Computed values

Cl4FrH2Rb [I422, no. 97]; r2SCAN+rVV10; ΔE_hull: 12 meV/atom; density ρ: 3.31 g/cc; formation enthalpy with spin-orbit coupling: -1.483 eV per atom